Simulation summary

r2SCAN predicts that hexagonal EuGaAl (space group P63/mmc, no. 194) has a highest magnetic moment on any atom of 6.82 Bohr magnetons, a μ0M of 1.14 T, an absolute DOS spin polarization at EF of 69 % and an energy of the lowest non-ferromagnetic order relative to the ferromagnetic state of 25 meV per magnetic atom.
PBE gives trigonal Sc5B4N3 (space group P-3m1, no. 164) a volumetric mass density of 3.99 g/cm3, an energy relative to competing phases of 14 meV atom⁻¹, an E_coh of 6.48 eV per atom and a DOS at the Fermi level of 0.19 per eV per atom.
r²SCAN+rVV10 gives BeSnF6 (space group Fm-3m) a volumetric mass density of 3.97 g/cm3 and an E_coh of 4.49 eV per atom.
r²SCAN+U+rVV10 predicts that trigonal K2AgCrCl6 (space group P-3m1, no. 164) has a net magnetization of 0.00 μB per atom.
r²SCAN+U+rVV10 gives monoclinic RbMnCl4 (space group P21/c, no. 14) a volume per atom of 27.5 A^3/atom.
HSE06 gives tetragonal CsZnAsSe4 (space group I-4, no. 82) a theoretical minimum direct band gap of 2.56 eV.
r²SCAN+rVV10 gives rhombohedral InVI3 (space group R-3, no. 148) (remark: the magnetic order is undecided) a highest magnetic moment on any atom of 2.66 Bohr magnetons, a μ0M of 0.19 T and an energy of the lowest non-ferromagnetic order relative to the ferromagnetic state of -0.2 meV per magnetic atom.
DD-r²SCANH with spin-orbit coupling predicts that monoclinic InGaTe2 (space group Cm, no. 8) has an Eg^dir − Eg (DD-r2SCANH) of 0.06 eV.
r2SCAN predicts that Rb2NiCl6 (space group Fm-3m) has a r2SCAN high-frequency relative permittivity of 3.86.
r²SCAN+rVV10 predicts that hexagonal LiSiN (space group P63mc, no. 186) has a net magnetization of 0.00 μB per atom.
PBE gives hexagonal SrAuBi (space group P63mc, no. 186) a volumetric mass density of 8.97 g/cm3, an energy relative to competing phases of -72 meV atom⁻¹, an E_coh of 3.14 eV per atom and a DOS at the Fermi level of 0.05 per eV per atom.
HSE06 gives trigonal Li9SbAs2 (space group P-3m1, no. 164) a theoretical minimum direct band gap of 2.45 eV and a volumetric mass density of 3.04 g/cm3.